{"formula": "hydroxylated hexagonal La2O3(0001), with 10.0 OH per nm²", "case": "etch step *La + *OH + HBr(g) → *La-Br + H2O(g) (HBr turning OH into H2O), 1.20 nm² cell", "xc": "HSE06-D3(BJ)//r²SCAN+rVV10", "remark": "not checked against measurements; a better way to the gas may need less; the surface has many forms, and lower ones may exist; the surface is metastable, as it has a lower form", "product desorption energy [eV]": 0.36}
{"formula": "(110) face of germanium capped with chlorine atoms", "case": "reaction GeH4(g) + Cl* → H* + GeH3Cl(g) (exchange with a surface group; the two bonds swap partners) at a surface Ge atom, slab model with a 1.36 nm² lateral cell", "xc": "r²SCAN+rVV10", "remark": "not checked against measurements; includes a rearrangement after desorption; includes the strain of a crowded layer", "desorption energy of the gaseous product [eV]": -1.18}
{"formula": "TiN(111), with a full layer of O in the places of the next N, and H on one O in three", "case": "reaction O-H* + Hf(NMe2)4 → O-Hf(NMe2)3* + HNMe2 (first ligand exchange), slab model with a 0.93 nm² lateral cell", "xc": "rev-vdW-DF2//r²SCAN+rVV10", "remark": "not checked against measurements; includes a rearrangement after desorption; other bonds change too", "desorption energy of the gaseous product [eV]": -0.21}
{"formula": "Mo(110) with 3.6 Cl per nm² on its terrace", "case": "etch step *MoOCl2 + *Cl → MoOCl3(g) (the Mo is an adatom, and takes Cl from the terrace), 1.12 nm² cell", "xc": "RPBE//r²SCAN+rVV10", "remark": "not checked against measurements; a structure isn't fully relaxed; the open-shell product is less sure", "E_des of the product from its lowest-energy adsorbed state found [eV]": 3.03}
{"formula": "(0001) surface of rhenium carrying 1.0 Cl per nm² on the terrace", "case": "etch step *ReCl4 + *Cl → ReCl5(g) (the Re is an adatom, and takes Cl from the terrace), periodic surface cell, 1.05 nm² in area", "xc": "rev-vdW-DF2//r²SCAN+rVV10", "remark": "not checked against measurements; a structure isn't fully relaxed; the open-shell product is less sure", "E_des of the product from its lowest-energy adsorbed state found [eV]": 5.28}
{"formula": "(2×1) phase of Cl-covered Si(001)", "case": "reaction SiH4(g) + Cl* → H* + SiH3Cl(g) (exchange with a surface group; the two bonds swap partners) at a surface Ge atom next to Si, slab model with a 2.36 nm² lateral cell", "xc": "HSE06-D3(BJ)//r²SCAN+rVV10", "remark": "not checked against measurements; includes a rearrangement after desorption; other bonds change too", "desorption energy of the gaseous product [eV]": 0.00}
{"formula": "pristine anatase TiO₂(101)", "case": "etch step *OH + *OH → *O + H2O(g) (H2O forming from OH and a neighbouring OH; once the site has reacted with 2 HF), periodic surface cell, 1.16 nm² in area", "xc": "rev-vdW-DF2//r²SCAN+rVV10", "remark": "not checked against measurements; a better way to the gas may need less", "product desorption energy [eV]": 0.67}
{"formula": "α-Al₂O₃(0001), hydroxylated, 15.3 bridging OH groups/nm²", "case": "reaction O-H* + Ta(NMe2)5 → O-Ta(NMe2)4* + HNMe2 (first ligand exchange), slab model with a 1.37 nm² lateral cell", "xc": "rev-vdW-DF2//r²SCAN+rVV10", "remark": "not checked against measurements; includes a rearrangement after desorption; other bonds change too", "desorption energy of the gaseous product [eV]": -0.53}
{"formula": "tetragonal SrTiO₃(001) exposing a bare SrO surface plane", "case": "etch step *OH + *OH → *O + H2O(g) (H2O forming from OH and a neighbouring OH; once the site has reacted with 2 HCl), periodic surface cell, 1.21 nm² in area", "xc": "HSE06-D3(BJ)//r²SCAN+rVV10", "remark": "not checked against measurements; the product is barely a minimum", "product desorption energy [eV]": 1.05}
{"formula": "NiAl(110) with a terrace Cl coverage of 6.5 nm⁻²", "case": "etch step *NiCl + *Cl → NiCl2(g) (the Ni is an adatom, and takes Cl from the terrace), periodic surface cell, 0.92 nm² in area", "xc": "r²SCAN+rVV10", "remark": "not checked against measurements; a structure isn't fully relaxed; the open-shell product is less sure", "product desorption energy [eV]": 2.63, "E_des of the product from its lowest-energy adsorbed state found [eV]": 2.93}
{"formula": "hydroxylated monoclinic ZrO2(-111), with 4.5 bridging OH per nm²", "case": "reaction O-Zr(C5H5)(NMe2)2* + H2O → O-Zr(C5H5)(NMe2)(OH)* + HNMe2 (co-reactant's ligand exchange; following O-H* + ZrCp(NMe2)3 → O-Zr(C5H5)(NMe2)2* + HNMe2; the grafted Zr is bonded to two O of the surface), 1.33 nm² cell", "xc": "ωB97M-V//r²SCAN+rVV10", "remark": "not checked against measurements; includes a rearrangement after desorption", "desorption energy of the gaseous product [eV]": -0.82}
{"formula": "SiO₂(101) surface (α-cristobalite) bearing 4.9 OH/nm² as single silanols", "case": "reaction O-Hf(NEtMe)3* + NH3 → O-Hf(NH2)(NEtMe)2* + HNEtMe (co-reactant's ligand exchange; following O-H* + Hf(NEtMe)4 → O-Hf(NEtMe)3* + HNEtMe; the grafted Hf is bonded to one O and one OH of the surface), slab model with a 1.63 nm² lateral cell", "xc": "rev-vdW-DF2//r²SCAN+rVV10", "remark": "not checked against measurements; includes a rearrangement after desorption; other bonds change too", "desorption energy of the gaseous product [eV]": -1.04}
{"formula": "Cl-covered Si(001)-2×1 with rebonded SB steps", "case": "reaction H2(g) + Cl* → H* + HCl(g) (exchange with a surface group; the two bonds swap partners) at a surface Si atom that is rebonded to a step, 4.73 nm² cell", "xc": "rev-vdW-DF2//r²SCAN+rVV10", "remark": "not checked against measurements; includes a rearrangement after desorption", "desorption energy of the gaseous product [eV]": -0.09}
{"formula": "amorphous Si3N4 with 4.3 NH2 and 4.3 NH per nm²", "case": "etch step (*N)2(*NH)Si(NH2) + H2O(g) → (*N)2(*NH)Si(OH) + NH3(g) (H2O replacing NH2), at the Si that starts bonded to N at 1.71, N at 1.71, N at 1.81 and N at 1.85 Å, whose 1.71 Å bond breaks, 1.16 nm² cell", "xc": "RPBE//r²SCAN+rVV10", "remark": "not checked against measurements; a better way to the gas may need less; its edge-sharing tetrahedra may be unusually reactive; one patch of a glass that a learned potential made; one site of one small amorphous model; other bonds change too; the surface is metastable, as it has a lower form", "desorption energy of the gas-phase product [eV]": 0.17}
{"formula": "NH₂/H-terminated AlN(101̄0), with one NH₂ per surface Al and one H per surface N", "case": "reaction N-H* + ZrCp(NMe2)3 → N-Zr(C5H5)(NMe2)2* + HNMe2 (first ligand exchange), slab model with a 0.93 nm² lateral cell", "xc": "HSE06-D3(BJ)//r²SCAN+rVV10", "remark": "not checked against measurements; includes a rearrangement after desorption", "desorption energy of the gaseous product [eV]": -0.34}
{"formula": "otherwise H-terminated GaN(0001) with one Al atom substituted at the nearest equivalent top-layer site not bonded to the reaction site", "case": "reaction NH3(g) + CH3* → NH2* + CH4(g) (exchange with a surface group; the molecule's H atom bonds to the surface group's C atom, and the rest of the molecule stays on the surface) at a surface Ga atom, H-covered to 0.75 monolayer, next to an H-covered Ga, 1.05 nm² periodic surface cell", "xc": "HSE06-D3(BJ)//r²SCAN+rVV10", "remark": "not checked against measurements; includes a rearrangement after desorption", "desorption energy of the gaseous product [eV]": -0.13}
{"formula": "otherwise clean Si(001)-2×1 with one As atom replacing the atom at the nearest equivalent top site not bonded to the site", "case": "reaction H* + H* → H2(g) (recombinative desorption) at neighbouring atoms of two dimers in one row (Si-H and Si-H), slab model with a 2.36 nm² lateral cell", "xc": "HSE06-D3(BJ)//r²SCAN+rVV10", "remark": "not checked against measurements; a bare dimer is flat rather than buckled in some state; includes a rearrangement after desorption", "desorption energy of the gaseous product [eV]": -0.16}
{"formula": "(111) surface of platinum carrying 8.4 F per nm² on the terrace", "case": "etch step *PtF5 + *F → PtF6(g) (the Pt is an adatom, and takes F from the terrace), periodic surface cell, 1.07 nm² in area", "xc": "rev-vdW-DF2//r²SCAN+rVV10", "remark": "not checked against measurements; its electronic state is in doubt; the open-shell product is less sure", "product desorption energy [eV]": 2.13}
{"formula": "amorphous InGaZnO₄ surface bearing 6.9 OH groups per nm²", "case": "reaction O-H* + O-W(NtBu)2(NMe2)* → (O)2W(NtBu)2* + HNMe2 (later ligand exchange; following O-H* + W(NtBu)2(NMe2)2 → O-W(NtBu)2(NMe2)* + HNMe2; the grafted W is bonded to one O and one OH of the surface), slab model with a 1.16 nm² lateral cell", "xc": "r²SCAN+rVV10", "remark": "not checked against measurements; includes a rearrangement after desorption; one patch of a glass that a learned potential made", "desorption energy of the gaseous product [eV]": -0.24}
{"formula": "F-covered amorphous HfO₂ (6.7 F atoms/nm²)", "case": "etch step *HfF5 + *O + HF(g) + HF(g) → *HfF5-F + *O-H + HF(g) (HF splitting its H-F bond over HfF5 and O, with a second HF as the proton's relay), at a site where one Hf atom starts bonded to F at 1.89, F at 2.06, F at 2.09, F at 2.15, F at 2.16, O at 1.96 Å, 1.19 nm² cell", "xc": "HSE06-D3(BJ)//r²SCAN+rVV10", "remark": "not checked against measurements; a better way to the gas may need less; one patch of a glass that a learned potential made; one site of one small amorphous model; the surface is metastable, as it has a lower form", "product desorption energy [eV]": 0.91}
{"formula": "(110) surface of niobium carrying 3.3 F per nm² on the terrace", "case": "etch step *NbF3 + *F → NbF4(g) (the Nb is an adatom, and takes F from the terrace), periodic surface cell, 1.23 nm² in area", "xc": "r²SCAN+rVV10", "remark": "not checked against measurements; the open-shell product is less sure", "E_des of the product from its lowest-energy adsorbed state found [eV]": 3.80}
{"formula": "(111) surface of silver carrying 3.5 Cl per nm² on the terrace", "case": "etch step *AgCl + *Cl → AgCl2(g) (the Ag is an adatom, and takes Cl from the terrace), periodic surface cell, 1.15 nm² in area", "xc": "RPBE//r²SCAN+rVV10", "remark": "not checked against measurements; the open-shell product is less sure; the product is barely a minimum", "product desorption energy [eV]": 1.65}